First-principles data

- cluster of 4 Rh atoms on the bare monoclinic HfO<sub>2</sub>(-111) surface, lowest form found, unreacted with the surface: GGA-PBEsol (remark: the same calculation in r2SCAN+rVV10 missed its lab check) energy per atom relative to the bulk metal 2.19 eV, E<sub>bind</sub> per atom, free-atom reference (positive = stable) 4.48 eV, energy cost of dividing into two surface-bound clusters with 2 and 2 atoms 1.64 eV
- a 6-atom Ir cluster on bare RuO2(110), lowest form found, unreacted with the surface: RPBE (remark: the same calculation in r2SCAN+rVV10 missed its lab check; the slab's magnetism may be an artefact) energy per atom relative to the bulk metal 1.51 eV, E<sub>bind</sub> per atom, free-atom reference (positive = stable) 5.02 eV, energy cost of dividing into two surface-bound clusters with 3 and 3 atoms 4.39 eV
- adsorbed cobalt cluster of 3 atoms on single-layer WSe<sub>2</sub>, lowest form found, unreacted with the surface: r2SCAN+rVV10 (remark: this method missed its lab check; rests on an intact structure that is metastable against reacting with the surface; the reference is hcp Co, though this method puts fcc lower) energy per atom relative to the bulk metal 2.59 eV
- Ni_6/TiN(111)-Ti (clean surface, Ti-terminated), lowest form found, unreacted with the surface: GGA-PBEsol (remark: the same calculation in r2SCAN+rVV10 missed its lab check; the slab's magnetism may be an artefact) energy per atom relative to the bulk metal -0.12 eV, E<sub>bind</sub> per atom, free-atom reference (positive = stable) 5.58 eV, energy cost of dividing into two surface-bound clusters with 4 and 2 atoms 1.04 eV, energy cost of dividing into two surface-bound clusters with 3 and 3 atoms 0.86 eV
- 4-atom cluster of ruthenium on an α-cristobalite SiO<sub>2</sub>(101) slab terminated with 4.9 single silanols nm⁻², lowest form found, unreacted with the surface: r2SCAN+rVV10 (remark: this method missed its lab check; rests on an intact structure that is metastable against reacting with the surface) energy per atom relative to the bulk metal 3.59 eV, E<sub>bind</sub> per atom, free-atom reference (positive = stable) 3.08 eV, energy cost of dividing into two surface-bound clusters with 2 and 2 atoms 4.18 eV
- a 3-atom Pd cluster on Ta(110), lowest form found, unreacted with the surface: RPBE (remark: the same calculation in r2SCAN+rVV10 missed its lab check; this method wrongly makes the bulk metal magnetic) energy per atom relative to the bulk metal -1.26 eV
- cluster of 4 Co atoms on the clean β-Si<sub>3</sub>N<sub>4</sub>(0001) surface, lowest form found, unreacted with the surface: r2SCAN+rVV10 (remark: this method missed its lab check; the surface is metastable, as it has a lower form; the reference is hcp Co, though this method puts fcc lower) energy per atom relative to the bulk metal 0.33 eV
- 3-atom Co cluster on clean Ge(100), p(2×2) asymmetric-dimer reconstruction, lowest form found, including any reaction with the surface: rev-vdW-DF2 (remark: the same calculation in r2SCAN+rVV10 missed its lab check; may include a change of the surface itself; an atom lies within the surface; it reacts with the surface, and a lower structure may well be missing) energy per atom relative to the bulk metal 0.55 eV, E<sub>bind</sub> per atom, free-atom reference (positive = stable) 4.62 eV
- a 6-atom Pd cluster on Cu(111), lowest form found, unreacted with the surface: r2SCAN+rVV10 (remark: this method missed its lab check; a larger cell may hold a lower, longer shape; this method wrongly makes the bulk metal magnetic) energy per atom relative to the bulk metal 0.40 eV
- 5-atom Ag cluster on clean Si(100), p(2×2) asymmetric-dimer reconstruction, lowest form found, unreacted with the surface: r2SCAN+rVV10 (remark: this method missed its lab check) energy per atom relative to the bulk metal 0.21 eV, E<sub>bind</sub> per atom, free-atom reference (positive = stable) 2.96 eV, energy cost of dividing into two surface-bound clusters with 3 and 2 atoms 0.37 eV
- 5-atom cobalt cluster on the (111) surface of silver, lowest form found, unreacted with the surface: r2SCAN+rVV10 (remark: this method missed its lab check; the reference is hcp Co, though this method puts fcc lower) energy per atom relative to the bulk metal 1.60 eV
- 3-atom Pd nanocluster on Ru(0001) with O occupying 25% of the hcp hollows in a (2×2) superstructure, lowest form found, unreacted with the surface: RPBE (remark: the same calculation in r2SCAN+rVV10 missed its lab check; rests on an intact structure that is metastable against reacting with the surface; this method wrongly makes the bulk metal magnetic) energy per atom relative to the bulk metal 0.42 eV
- Al5/MoS<sub>2</sub> monolayer, freestanding, with 1 in 16 top S atoms vacant, lowest form found, unreacted with the surface: GGA-PBEsol (remark: the same calculation in r2SCAN+rVV10 missed its lab check) energy per atom relative to the bulk metal 0.81 eV, E<sub>bind</sub> per atom, free-atom reference (positive = stable) 3.00 eV
- Ru_6/IrO<sub>2</sub>(110) (clean surface), lowest form found, unreacted with the surface: RPBE (remark: the same calculation in r2SCAN+rVV10 missed its lab check; the thin slab distorts) energy per atom relative to the bulk metal 1.15 eV, E<sub>bind</sub> per atom, free-atom reference (positive = stable) 4.83 eV, energy cost of dividing into two surface-bound clusters with 4 and 2 atoms 1.85 eV, energy cost of dividing into two surface-bound clusters with 3 and 3 atoms 3.44 eV
- 2-atom palladium cluster on the (0001) surface of cobalt, lowest form found, unreacted with the surface: r2SCAN+rVV10 (remark: this method missed its lab check; this method wrongly makes the bulk metal magnetic) energy per atom relative to the bulk metal 0.39 eV
- a 2-atom Pd cluster on bare tetragonal W2N(001), of the β-Mo2N type, lowest form found, unreacted with the surface: RPBE (remark: the same calculation in r2SCAN+rVV10 missed its lab check; rests on an intact structure that is metastable against reacting with the surface; this method wrongly makes the bulk metal magnetic; the flat form may be barely stable, or a saddle; the surface is metastable, as it has a lower form) energy per atom relative to the bulk metal 0.02 eV
- adsorbed molybdenum cluster of 4 atoms on single-layer MoTe<sub>2</sub>, lowest form found, unreacted with the surface: r2SCAN+rVV10 (remark: this method missed its lab check) energy per atom relative to the bulk metal 3.25 eV, E<sub>bind</sub> per atom, free-atom reference (positive = stable) 2.73 eV
- a 6-atom Co cluster on Rh(111), lowest form found, unreacted with the surface: r2SCAN+rVV10 (remark: this method missed its lab check; the slab's magnetism may be an artefact; the reference is hcp Co, though this method puts fcc lower) energy per atom relative to the bulk metal 0.55 eV
- a 4-atom Pd cluster on bare θ-TaN(0001), ending in Ta, lowest form found, unreacted with the surface: RPBE (remark: the same calculation in r2SCAN+rVV10 missed its lab check; a larger cell may hold a lower, longer shape; this method wrongly makes the bulk metal magnetic) energy per atom relative to the bulk metal -1.21 eV
- W_6/1T-PtSe<sub>2</sub> (monolayer), lowest form found, unreacted with the surface: r2SCAN+rVV10 (remark: this method missed its lab check; a larger cell may hold a lower, longer shape; rests on an intact structure that is metastable against reacting with the surface) energy per atom relative to the bulk metal 3.10 eV, E<sub>bind</sub> per atom, free-atom reference (positive = stable) 5.25 eV, energy cost of dividing into two surface-bound clusters with 4 and 2 atoms 6.04 eV, energy cost of dividing into two surface-bound clusters with 3 and 3 atoms 5.85 eV
- 2-atom cobalt cluster on the (110) surface of molybdenum, lowest form found, unreacted with the surface: r2SCAN+rVV10 (remark: this method missed its lab check; its magnetic state differs between methods; the reference is hcp Co, though this method puts fcc lower) energy per atom relative to the bulk metal 0.53 eV
- 2-atom rhodium cluster on the (111) surface of platinum, lowest form found, unreacted with the surface: r2SCAN+rVV10 (remark: this method missed its lab check; the program warned about an electronic state) energy per atom relative to the bulk metal 1.27 eV, E<sub>bind</sub> per atom, free-atom reference (positive = stable) 4.52 eV